Simulation summary

monoclinic GaSc4SeTe2 [P2/m] was studied in DFT (r2SCAN), where its unscreened intraband plasma energy equals 3.11 eV, its unscreened plasma energy (minimum over polarisation directions) equals 2.72 eV, its energy of the lowest plasmon mode equals 16.63 eV, its percentage of solar radiation absorbed by an opaque slab equals 58 %, its luminous transmittance of a 10 nm thick film equals 45 % and its spectral extent of optical hyperbolicity equals 0.00 eV.

LaIrIn4 [Cmcm] was studied in DFT (r2SCAN), where its unscreened intraband plasma energy equals 4.22 eV, its unscreened plasma energy (minimum over polarisation directions) equals 3.08 eV, its energy of the lowest plasmon mode equals 12.22 eV, its plasmonic figure of merit −ε′/ε″ at 633 nm equals 0.22, its percentage of solar radiation absorbed by an opaque slab equals 38 % and its luminous transmittance of a 10 nm thick film equals 23 %.

Within DFT (r2SCAN), monoclinic Al2Hf3Zn4 [C2/m] is found to have an unscreened intraband plasma energy of 4.03 eV, an unscreened plasma energy (minimum over polarisation directions) of 3.28 eV, an energy of the lowest plasmon mode of 16.38 eV, a percentage of solar radiation absorbed by an opaque slab of 48 %, a luminous transmittance of a 10 nm thick film of 28 % and a spectral extent of optical hyperbolicity of 0.00 eV.

monoclinic NiPtZn3 [C2/c] was studied in DFT (r2SCAN), where its unscreened intraband plasma energy equals 6.32 eV, its unscreened plasma energy (minimum over polarisation directions) equals 5.51 eV, its energy of the lowest plasmon mode equals 14.86 eV, its plasmonic figure of merit −ε′/ε″ at 633 nm equals 0.30, its percentage of solar radiation absorbed by an opaque slab equals 34 % and its luminous transmittance of a 10 nm thick film equals 26 %.